[PBEsol] Sc₂GeTe [No. 164]: volume per atom = 22.7 Å³/atom
[SevenNet-l3i5 (machine-learned potential)] AgCu₂ZrSe₄ (silver copper zirconium selenide) [No. 121]: volume per atom = 24.8 Å³/atom